DFT results

* V-Ni-Rh compound VNiRh₂ (space group R3̄m): DFT (r2SCAN) formation enthalpy -0.34 eV/atom
* Ce-Zn compound CeZn (space group Pm3̄m): DFT (r2SCAN) formation enthalpy -0.24 eV/atom
* Mg₂PdH₄ (magnesium palladium hydride) (space group C2/c): DFT (r2SCAN) formation enthalpy -0.29 eV/atom
* CuSc6Se5 (space group C2/m): DFT (r2SCAN) formation enthalpy -1.57 eV/atom
* Ba3Bi6GeSe13 (space group P21/m): r2SCAN+rVV10 formation enthalpy -0.96 eV/atom
* Ru-Cu-Al compound Ru₂CuAl₃ (space group Cmmm): DFT (r2SCAN) formation enthalpy -0.67 eV/atom
* K₂ReCl₄F₂ (space group I4/mmm): r2SCAN+rVV10 formation enthalpy -1.99 eV/atom
* Ca₃O₂(SO₄) (space group Cmc2₁): DFT (r2SCAN) formation enthalpy -2.60 eV/atom
* K₃PbIn₃I₈ (potassium lead indium iodide) (space group R3̄m): r2SCAN+rVV10 formation enthalpy -0.99 eV/atom
* perovskite CaPdH₃ (space group Pm3̄m): DFT (r2SCAN) formation enthalpy -0.58 eV/atom
* Ta₅P₄ (tantalum phosphide) (space group I4/m): DFT (r2SCAN) formation enthalpy -0.80 eV/atom
* RbLiPdCl₆ (rubidium lithium palladium chloride) (space group P312): r2SCAN+rVV10 formation enthalpy -1.33 eV/atom
* NaMgZn2F8 (space group C2/m): DFT (r2SCAN) formation enthalpy -2.73 eV/atom
* Na₂S₂O₆·2H₂O (space group Pnma): DFT (r2SCAN) formation enthalpy -1.47 eV/atom; vs measured: formation enthalpy = -542.5 kcal/mol for Na2S2O6(H2O)2 (orthorhombic)
* La₈Sn₃Sb₃ (lanthanum tin antimonide) (space group C2): r2SCAN+rVV10 formation enthalpy -1.14 eV/atom
* Nb-Fe-Rh compound NbFeRh₂ (space group P4/mmm): DFT (r2SCAN) formation enthalpy -0.40 eV/atom
* Ba₂UMoO₆ (barium uranium molybdenum oxide) (space group Fm3̄m): r2SCAN+U formation enthalpy -3.14 eV/atom
* CaAlSi (calcium aluminum silicide) (space group P6₃/mmc): DFT (r2SCAN) formation enthalpy -0.45 eV/atom
* InPuCl4 (space group C2/c): r2SCAN+U formation enthalpy -1.93 eV/atom
* AcN2 (space group C2/c): DFT (r2SCAN) formation enthalpy -0.94 eV/atom
* UNi2As2 (space group P4/nmm): DFT (r2SCAN) formation enthalpy -0.68 eV/atom
* ordered Cs₀.₅Rb₀.₅BiO₂ (space group C2): DFT (r2SCAN) formation enthalpy -1.45 eV/atom
* Rb₂GdYSe₄ (rubidium gadolinium yttrium selenide) (space group P3̄m1): r2SCAN+rVV10 formation enthalpy -2.02 eV/atom
* AgGeIO6 (space group P-31c): DFT (r2SCAN) formation enthalpy -0.74 eV/atom
* Rb₂KUSe₄ (rubidium potassium uranium selenide) (space group P2/m): r2SCAN+rVV10 formation enthalpy -1.46 eV/atom
* K₆CdBr₈ (potassium cadmium bromide) (space group Fm3̄m): r2SCAN+rVV10 formation enthalpy -1.78 eV/atom
* Ce₃Ir₂Cu₂Si₄ (cerium iridium copper silicide) (space group Immm): DFT (r2SCAN) formation enthalpy -0.87 eV/atom
* La-Co compound La₂Co (space group C2/m): DFT (r2SCAN) formation enthalpy 0.00 eV/atom
* Y-Rh-Cu compound Y₃Rh₈Cu (space group R3m): DFT (r2SCAN) formation enthalpy -0.54 eV/atom
* CuScW₂O₈ (copper scandium tungsten oxide) (space group P1̄): DFT (r2SCAN) formation enthalpy -2.40 eV/atom
* Cs₂LiCeAt₆ (space group Fm3̄m): r2SCAN+rVV10 formation enthalpy -1.42 eV/atom
* TlHgVO₅ (thallium mercury vanadium oxide) (space group C2/c): DFT (r2SCAN) formation enthalpy -1.42 eV/atom